Simulation summary

[r²SCAN on HSE06 geometries] alpha-GaN, Li–Mn complex (Li_Ga–Mn_Ga), charge 0, spin 1, about Cs symmetry, nucleus: Ga with 4 N at 1.87 to 2.04 Å, 3.21 Å from the atom with the most spin, mean of 2 alike (remark: the isotropic part lacks core polarization; in a test radical the isotropic part was over 25% off the all-electron value): Fermi contact term for ⁶⁹Ga = 24.8 MHz, dipolar hyperfine coupling T(⁶⁹Ga) (A∥ = A_iso + 2T) = 1.96 MHz